Computed values

Sr3MgI6Br2 (C2/m) | r²SCAN+rVV10 | modulus of the bromine nuclear quadrupole coupling e²Qq/h 61.3 MHz | highest zero-field quadrupole resonance frequency of the Br nuclei 33.5 MHz
C<sub>13</sub>H<sub>13</sub>ClFNO<sub>6</sub> (P2<sub>1</sub>, No. 4) | r²SCAN+rVV10 | modulus of the chlorine nuclear quadrupole coupling e²Qq/h 68.9 MHz | highest zero-field quadrupole resonance frequency of the Cl nuclei 34.5 MHz | electric field gradient (EFG) V<sub>zz</sub> at fluorine nuclei 29.3 ×10²¹ V/m² | quadrupole asymmetry parameter for fluorine 0.01